Simulation summary

intermetallic CaPd3ZnAl (space group P2/m) | DFT-PBEsol | B0 113 GPa
intermetallic W2TaMo3 (space group P2/m) | DFT-PBEsol | B0 282 GPa